When V migration by the interstitial mechanism in monoclinic HfO2 in P21/c (path: the lowest for long-range travel along one line, charge +2) is calculated with r²SCAN (remark: a rival form or path lies close; the supercell may bias an open shell's anisotropy; not checked against measurements), the lowest eigenvalue of the saddle-point elastic dipole tensor relative to the orientation-averaged ground state (positive for lattice expansion) is 2.8 eV, the intermediate principal component of the activation elastic dipole, saddle point minus orientation-averaged ground state (positive if it expands the crystal) is 7.8 eV and the largest eigenvalue of ΔPij = Pij(saddle) − ⟨Pij(ground state)⟩ averaged over orientations (positive for lattice expansion) is 27.1 eV.
We ran PBEsol on interstitial argon (Ar(i)) diffusion in 3C-SiC (path: the lowest for long-range travel, charge 0) (remark: not checked against measurements) and found that its lowest eigenvalue of the saddle-point elastic dipole tensor relative to the orientation-averaged ground state (positive for lattice expansion) is -11.5 eV, its intermediate principal component of the activation elastic dipole, saddle point minus orientation-averaged ground state (positive if it expands the crystal) is 4.1 eV and its largest eigenvalue of ΔPij = Pij(saddle) − ⟨Pij(ground state)⟩ averaged over orientations (positive for lattice expansion) is 21.2 eV.